Calculated properties

Calculations on substitutional B on the C site (B_{C}) (site 2 of 2) in Zr2CN (space group P-3m1) (sublattice concentration 1/9) with LDA (remark: doubtful: it includes the strain energy of another functional's geometry) yield a substitution energy of 1.09 eV. With HSE06@PBE, we obtain for the (11-20) surface plane of ordered PbS0.5Se0.5 (space group R-3m) (slab thickness = 8.5 Å) a conduction band minimum below the vacuum level of 3.27 eV. Calculations on NbMo (space group Cmmm) (with -1.5% equibiaxial strain applied parallel to (100)) with optB88-vdW yield an electronic density of states near the Fermi level (within about 0.4 eV) of 0.644 states/eV per atom. Calculations on the (11-20) surface plane of Cd2PCl (space group R3m) (slab thickness = 8.6 Å) with WC yield a computed electronic band gap of 0.99 eV. With PBE+D3(BJ), we obtain for ordered GaTe0.5Se0.5 (space group P-3m1) a volume of 27.2 Å³/atom. Calculations on the (100) surface plane of ZrO2 (space group P4_2/nmc) (slab thickness = 3.6 Å) with HSE06@PBE yield an ionization potential (IP) of 7.29 eV. Calculations on the neutral Cu interstitial (Cu_{i}) in ordered BaZr0.5Ti0.5O3 (space group Cm) (30-atom supercell, referenced to the pure elements) with optB88-vdW (remark: doubtful: it includes the strain energy of another functional's geometry) yield a formation energy E_f of 5.37 eV. Calculations on a sheet of ZrSn2S6 (space group C2/m) (1 layer) with PBE+D3(BJ) yield a conduction band minimum below the vacuum level of 5.63 eV. Calculations on a neutral Ge antisite on the Si site (Ge_{Si}) (next to 4 Ge) in ordered Ge0.6Si0.4 (space group R-3m) (30-atom supercell, Ge-rich conditions) with PBEsol yield a formation energy E_f of 0.01 eV. Calculations on the (100) surface plane of In2GaP3 (space group I-4m2) (slab thickness = 4.1 Å) with PBE+D3 yield an ionization potential (IP) of 5.31 eV. With PBEsol, we obtain for the (11-20) surface plane of NbSiC2 (space group P3m1) (slab thickness = 4.8 Å) (remark: doubtful: it includes the strain energy of another functional's geometry) a surface energy per unit area of 2.09 J/m^2. With PBEsol, we obtain for substitutional Ru on the Ta site (Ru_{Ta}) (6-fold site) in MgTiTa2O8 (space group P2) (sublattice concentration 1/4) a total spin moment per cell of 3 Bohr magnetons.